Computed values

1. LaLuZr$_2$O$_7$ (Imma, #74): PBE (remark: doubtful: it includes the strain energy of another functional's geometry) mixing enthalpy with respect to Fd$\bar{3}$m La$_2$Zr$_2$O$_7$ and Fd$\bar{3}$m Lu$_2$Zr$_2$O$_7$ 8.081 meV atom⁻¹